DFT results

HSE06 on r²SCAN geometries predicts that interstitial Rh in amorphous Si4O5N2 (charge -1, Fermi level at the gap centre, ⟨lowest-energy site⟩ averaged over the simulation cells) (remark: not checked against measurements; a learned potential made the glass) has a solution energy relative to an isolated Rh atom of -2.32 eV. LAK with a full core hole on r²SCAN geometries gives an O atom (neighbours Ga at 1.81 Å (which has 4 O), Zn at 1.87 Å (3 O), Zn at 1.98 Å (4 O)) in underdense amorphous InGaZnO4 of density 5.24 g/cm³ (quenched sample no. 6, free of defects, convolved with a 1 eV broadening function, energies calibrated on the observed peak of ZnO) (remark: not checked against measurements; a learned potential made the glass) a cross section at the 1st of 3 maxima in the O K-edge NEXAFS spectrum of 1.06 Mb, a σ_abs at O K-edge peak 2 of 3 of 1.06 Mb and an O K-edge XANES intensity at the top of peak 3 of 3 (as a cross section) of 0.58 Mb. DFT-r2SCAN predicts that tellurium-doped AlP (F-43m) with a dopant concentration of 7.6×10²⁰ atoms/cm³ (3.12% of the phosphorus replaced) (ordered array of charge-neutral dopants, undoped r2SCAN cell parameters, dopant point group -43m) (remark: not checked against measurements) has a ⟨dNN⟩ around Te of 2.653 Å, a Te off-centering distance of 0.00 Å and an average nearest-neighbor distance of the replaced atom in the undoped crystal of 2.372 Å. DFT-r2SCAN predicts that Ca_Al-H_i in α-Al2O3 (most favourable atomic arrangement for each defect charge) (remark: not checked against measurements) has a charge-state +2 relaxation volume, Fermi level pinned to the valence band edge of 16.9 Å3 and a relaxation volume at charge +2, Fermi level at the bottom of the conduction band of 32.8 Å3. rev-vdW-DF2 gives an ordered monolayer of the phosphonic acid C6H6F9O3P (R-PO(OH)2 → RPO3H* + ½ H2, R = 1H,1H,2H,2H-perfluorohexyl) on adsorbate-free Au(111) surface (areal density 3.43 nm⁻², 1-molecule supercell) (remark: not checked against measurements; without the herringbone reconstruction) a per-molecule reaction energy ΔEr (from the uncoated surface and gaseous reactant, ΔEr < 0 favorable) of -0.79 eV, a reaction energy per unit area relative to the uncoated surface and gas-phase molecules (negative = favorable) of -2.7 eV/nm² and a Φ_bare of 5.46 eV. r²SCAN+rVV10 predicts that polar orthorhombic (Pca21) HfO2 with La on 6.25% of the cation sites and compensating vacancies on 1.56% of the O sites (clamped to the polar phase's (111) plane at -1% biaxial strain, in its own lowest orientation, one quasi-random Hf30La2O63 cell) (remark: not checked against measurements) has a pseudocubic short-axis length of 5.027 Å, a second-longest pseudocubic lattice parameter of 5.082 Å and a longest pseudocubic lattice parameter of 5.238 Å. DFT-HSE06 predicts that Si on Hf's site next to interstitial H in HfSiO4 (I41/amd) (charge 0, spin 1/2, about C1 symmetry, nucleus: Si with 3 O at 1.68 to 1.74 Å, part of the defect and with the most spin) (remark: this charge is never the stable one; the isotropic part lacks core polarization) has a smallest-magnitude principal value of the ²⁹Si hyperfine tensor of -1988 MHz, a ²⁹Si A-tensor principal component of second-largest magnitude of -1990 MHz and a ²⁹Si HF tensor principal value Aii (largest in magnitude) of -2160 MHz. DFT-PBEsol gives a 4-atom Au cluster on monolayer 1T-SnS2 (lowest form found, unreacted with the surface) (remark: the same calculation in r2SCAN+rVV10 missed its lab check; rests on an intact structure that is metastable against reacting with the surface) an energy released per atom when isolated adatoms aggregate into the cluster (positive if exothermic) of 0.55 eV and an E_detach (one atom to an isolated adatom) of 0.36 eV. r²SCAN on r²SCAN+rVV10 geometries gives a Cl atom (bonded to Mo; Cl-Mo 2.29 Å) of intact adsorbed MoOCl4 on clean (-111) face of ZrO2 in the monoclinic phase (at a coverage of 0.75/nm²) (remark: partly dissociated, with a bond stretched by over 18%) an atoms-in-molecules (AIM) charge on Cl in the ground state of -0.44 e. LC-ωPBE-D3(BJ)/SMD//B3LYP-D4 gives Si-N bond scission by aqueous HF in Si(OH)3-NHSiH3 (a model cluster for Si3N4) (etchant 1 mol dm⁻³, 1 additional explicit solvent water, associative mechanism) (remark: this method missed its lab check; the change with temperature is unreliable; ωB97M-V's Si-N barriers are far below those from measured etch rates) a lg(k/s⁻¹) per bond from Eyring theory at 80 °C and c(etchant) = 1 mol/L of 2.1. DFT-r2SCAN gives an O atom (bonded to 1 Ga and 3 Zn; 3.56 Å from the defect) at interstitial H (charge +1; as a hydroxyl; nearest metals Zn at 2.4 Å, Zn at 2.5 Å, Zn at 2.5 Å, Zn at 2.6 Å and Zn at 2.8 Å) in amorphous gallium-zinc oxide (1:5 Ga:Zn) (remark: not checked against measurements; a learned potential made the glass; includes a lasting rearrangement of the glass; without the cell's charged background, about 0.2 eV higher per unit of positive charge; with the core hole its sign may differ) an initial-state O 1s core-level binding energy shift relative to the O average in the defect-free film of 0.38 eV and an initial-state O 1s core-level binding energy shift relative to the same atom in the defect-free structure of -0.08 eV. LAK on r²SCAN geometries gives an O atom (bonded to 2 In and 2 Zn; 3.34 Å from the defect) at an O vacancy (charge +2; the missing O was bonded to 1 In, 1 Ga and 1 Zn; nearest metals In at 2.2 Å, Ga at 2.3 Å, Zn at 2.4 Å, Zn at 3.2 Å and Zn at 3.3 Å) in In-Ga-Zn oxide (amorphous, 1:1:2 metal atomic ratio) (remark: such values missed their lab check; a learned potential made the glass) a ¹⁷O quadrupole coupling constant (C_Q) of 2.48 MHz.